Calculated properties

1. In2 Li1 Sb1 Te2 (space group #119), under biaxial strain of +0.75% in the (110) plane: r2SCAN meta-GGA (remark: without LO-TO splitting) highest Γ-point phonon frequency 307 1/cm